reaction MoH2Cp2* + H* → MoH2(Cp)* + CpH* on Mo/N-terminated β-Mo2N(001) by optB88-vdW//rev-vdW-DF2 (remark: this method puts whole depositions too far uphill) → reaction energy relative to isolated adsorbed species, without coadsorbate interactions -0.54 eV
dissociation of SiH2Cl2* into SiHCl2* and H* on the Si-terminated C54 TiSi2(111) surface precovered with 10.3 Cl atoms/nm², periodic surface cell of 1.36 square nanometres by optB88-vdW//rev-vdW-DF2 (remark: not checked against measurements; the surface itself rearranges; the layer rearranges into a lower form than its reference; an adsorbed state may be short-lived; the layer rearranges into a higher form than its reference, and a lower one may exist; the layer has a lower arrangement that the search missed; may include a further rebuilding of the surface) → reaction energy relative to isolated adsorbed species, without coadsorbate interactions -0.12 eV
the reaction SiCl2* → SiCl* + Cl* on Ru(0001) precovered with 15.7 Si per nm², 1.02 nm² cell by optB88-vdW//rev-vdW-DF2 (remark: not checked against measurements; the layer is metastable) → reaction energy relative to isolated adsorbed species, without coadsorbate interactions -0.14 eV
Cu(111) (clean surface), reaction [C5H7O2]* + Hf(NMe2)4 → NMe2* + [C5H7O2]Hf(NMe2)3* (Hf(NMe2)4 = tetrakis(dimethylamido)hafnium) at a full inhibitor layer of acetylacetone (enol) (bound by Hacac → C5H7O2* + ½ H2; 2.7 per nm²), less one molecule per cell,, 1.48 nm² periodic slab model by optB88-vdW//r²SCAN+rVV10 (remark: not checked against measurements; a product has no bond to the surface, and might desorb) → energy change of reaction from isolated reactants to adsorbed products -2.02 eV
W(110) (clean surface), reaction Mo(CO)6 → Mo(CO)5* + CO* at a full inhibitor layer of butyltrihydroxysilane (bound by Si(nBu)(OH)3 → SiC4H11O3* + ½ H2; 5.4 per nm²), less one molecule per cell,, 1.48 nm² periodic slab model by optB88-vdW//r²SCAN+rVV10 (remark: not checked against measurements; other bonds change too; the inhibitors move aside, over an unknown barrier; the reference layer relaxed to a lower form) → energy change of reaction from isolated reactants to adsorbed products 1.13 eV
decomposition of adsorbed Al(Me-amd)Cl to adsorbed Al(Me-amd) and adsorbed Cl on RhAl(110) terminated by both Al and Rh, Me-amd: N,N'-dimethylacetamidinate by r²SCAN+rVV10//rev-vdW-DF2 (remark: this method puts whole depositions too far uphill) → reaction energy relative to isolated adsorbed species, without coadsorbate interactions -0.03 eV
surface reaction CH3C(C)NCCH_ads → CH3C(C)NC_ads + CH_ads at the Co/Si-terminated (100) surface of CoSi by optB88-vdW//rev-vdW-DF2 (remark: not checked against measurements) → reaction energy relative to isolated adsorbed species, without coadsorbate interactions 0.14 eV
SiHCH3* dissociation to SiCH3* + H* at the (110) surface of molybdenum by r²SCAN+rVV10//rev-vdW-DF2 (remark: not checked against measurements) → reaction energy relative to isolated adsorbed species, without coadsorbate interactions -0.43 eV
Ti(C2H4)I3* dissociation to TiI3* + C2H4* on Al3Ti(110)-Al by RPBE//rev-vdW-DF2 (remark: this method puts whole depositions too far uphill) → reaction energy relative to isolated adsorbed species, without coadsorbate interactions 0.18 eV
the reaction Ni(CH3NC(CH3)NCH2)* → Ni* + CH3NC(CH3)NCH2* on Ni/Si-terminated NiSi(111) by RPBE//rev-vdW-DF2 (remark: this method puts whole depositions too far uphill) → reaction energy relative to isolated adsorbed species, without coadsorbate interactions 0.39 eV
non-crystalline Si3N4 with 4.3 surface NH2 and 4.3 surface NH per square nanometer, reaction N-H* + HfCl4 → N-HfCl3* + HCl at a full inhibitor layer of dichlorodimethylsilane (bound by SiMe2Cl2 + H* → SiC2H6Cl* + HCl; 2.6 per nm²), less one molecule per cell,, 1.16 nm² periodic slab model by HSE06-D3(BJ)//r²SCAN+rVV10 (remark: not checked against measurements; its edge-sharing tetrahedra may be unusually reactive; one patch of a glass that a learned potential made; the slab has a lower form) → ΔEr for non-interacting reactants going to non-interacting products -0.29 eV
dissociation of adsorbed Cp into cyclo[CCHCHCHCH]* and H* on the Hf/N-terminated HfN(100) surface by RPBE//rev-vdW-DF2 (remark: not checked against measurements; the program warned about an electronic state) → reaction energy relative to isolated adsorbed species, without coadsorbate interactions 0.30 eV
OH-terminated disordered RuO2 layer on Ru(0001) at 3.8 OH/nm², modelling native ruthenium oxide, reaction O-H* + MoOCl4 → O-MoOCl3* + HCl, 1.57 nm² periodic slab model by RPBE//r²SCAN+rVV10 (remark: not checked against measurements; its electronic state is in doubt; one patch of a glass that a learned potential made; other bonds change too) → energy change of reaction from isolated reactants to adsorbed products 0.68 eV, ΔEr for non-interacting reactants going to non-interacting products 0.64 eV, reaction energy for desorption of the gaseous product -0.05 eV
a-SiO2 with a surface OH coverage of 4.1 per nm², reaction O-H* + HfCpCl3 → O-Hf(C5H5)Cl2* + HCl (HfCpCl3 = trichloro(cyclopentadienyl)hafnium), 1.45 nm² periodic slab model by r²SCAN+rVV10 (remark: not checked against measurements; one patch of a glass that a learned potential made; the slab has a lower form) → energy change of reaction from isolated reactants to adsorbed products -0.78 eV, ΔEr for non-interacting reactants going to non-interacting products -0.43 eV, reaction energy for desorption of the gaseous product 0.35 eV
reaction CHCHCHCHCHO* + O* → CHCHCHCHCO* + OH* on the Rh(111) surface by RPBE//rev-vdW-DF2 (remark: not checked against measurements) → reaction energy relative to isolated adsorbed species, without coadsorbate interactions -0.16 eV
CH2CHCH2* dissociation to CH2CHCH* + H* at the (211) surface of iridium by r²SCAN+rVV10//rev-vdW-DF2 (remark: not checked against measurements) → reaction energy relative to isolated adsorbed species, without coadsorbate interactions -0.15 eV